Computed values

At the rev-vdW-DF2 level, the band of the bend of OH bonded to Hf and Si (one mode per cell) at the reacting site after the step O-Hf(OMe)3* + H2O → O-Hf(OH)(OMe)2* + MeOH (earlier: Hf(OMe)4 monomer binds at O-H and loses OMe as MeOH) on α-cristobalite SiO2(101) surface with 4.9 single silanol groups per nm² (1.6 nm² cell) (remark: not checked against measurements; the product may have lower forms) shows an infrared intensity (per cell, field normal to the surface) of 10 km/mol.